Calculated properties

| Crystal | Case | Method | Remark | Result |
|---|---|---|---|---|
| Ar at a Σ = 5 (001) twist boundary in bcc Mo | solute coverage of one atom per 0.99 nm² | RPBE | only its sign in r2SCAN was checked against measurements | Rice-Wang change in work of separation per solute atom, solute left in its as-cleaved position (negative if embrittling) -6.47 eV |
| In substituting for Al at the Σ5 (310)[001] symmetric tilt grain boundary in θ-CuAl2 | solute coverage of one atom per 0.91 nm² | PBEsol | not checked against measurements | Rice-Wang change in work of separation per solute atom, solute left in its as-cleaved position (negative if embrittling) -0.29 eV |
| cobalt segregated at the Cu(111)∥Al-terminated wz-AlN(0001) coincidence interface | A = 0.72 nm² per solute, coincidence lattice of 13:9 surface meshes, azimuthal rotation 13.9°, AlN strained by -2.2% and -2.2% | RPBE | the same calculation in r2SCAN missed its lab check; an idealized interface, with no sites tried inside the AlN; the host has moments that may be an artifact; the conductor would break within itself first; includes a transfer of charge that parted faces wouldn't have | Rice-Wang change in cleavage work per impurity atom (negative when embrittling), impurity left on the AlN side of the cleaved interface 0.27 eV |
| Ag at the Σ7 (0001) twist grain boundary in hcp Ru | one solute atom per 1.33 nm² | RPBE | only its sign in r2SCAN was checked against measurements | Rice-Wang change in work of separation per solute atom, solute left in its as-cleaved position (negative if embrittling) -1.04 eV |